Calculated properties

CdAl2 (Fm-3m) by r2SCAN → density 4.400 g/cm³, mean distance to the nearest neighbour 2.732 Å, lattice constant a 6.309 Å, mean distance from the Cd site to its 8 nearest neighbours 2.732 Å
tetragonal SnAuPd (I4mm), lattice parameters set to AgAuSn values by AM05 → theoretical band gap 0.00 eV
monoclinic Ta₂NbHfC₄ (P2/m) by optB88-vdW (remark: doubtful: it includes the strain energy of another functional's geometry) → formation energy -0.84 eV/atom
LaTeO3F (P-1) by r2SCAN → lowest optical phonon at the zone centre (negative if imaginary) 38.18 cm⁻¹, mean electronic relative permittivity 3.072, long-wavelength refractive index (mean over directions) 1.753
hexagonal tungsten carbide (P-6m2), +6.75% [0001]/[11-20] shear strain by MACE-MPA-0 (machine-learned potential) (remark: without LO-TO splitting) → highest zone-center phonon 648 cm-1
tetragonal CuZrTi (I4mm) by PBEsol → resistivity at 300 K 26.9 μΩ cm
BeZn4S5 (I-4m2), -1.2% biaxial strain in the (001) plane by PBEsol → lowest optical phonon at the zone centre (negative if imaginary) 70.27 cm⁻¹, mean electronic relative permittivity 5.966, long-wavelength refractive index (mean over directions) 2.443, birefringence (extraordinary less ordinary index) 0.035
orthorhombic Zr₂ScAg (Pmm2) by PBEsol → density of states within about 0.2 eV of the Fermi level 1.119 states/eV per atom, mean Fermi velocity 2.352 10⁵ m/s, shear modulus (Hill average) 37.22 GPa, Young's modulus (Hill average) 98.30 GPa, Drude plasma energy (mean over directions) 3.626 eV, Drude plasma energy (in the basal plane) 3.798 eV
Zr2MoPt (Fm-3m) by r2SCAN → density 10.75 g/cm³, mean distance to the nearest neighbour 2.875 Å, lattice constant a 6.639 Å, mean distance from the Pt site to its 8 nearest neighbours 2.875 Å
tetragonal GaZnMn (P4/nmm) by PBEsol → lowest optical phonon at the zone centre (negative if imaginary) 100.0 cm⁻¹
orthorhombic CaK₂Te₂ (Ibam) by CAM-B3LYP → theoretical band gap 5.51 eV
Cd4ZnSTe4 (R3m), -0.5% biaxial strain in the (11-20) plane by Stillinger-Weber (force field) (remark: without LO-TO splitting) → highest zone-center phonon 338 cm-1
tetragonal NbW (P4₂/mmc), lattice parameters set to WMo values by r2SCAN → resistivity at 300 K 44.1 μΩ cm
hexagonal PdTaSi (P-62m) by LDA (remark: doubtful: it includes the strain energy of another functional's geometry) → formation energy -0.60 eV/atom
ZrTa5Al3C3 (Cm) by PET-MAD-S 1.6 (machine-learned potential) → formation energy -0.61 eV/atom
Na2SnTeO6 (R3) by r²SCAN+D3(BJ) → electron effective mass 0.42 m_e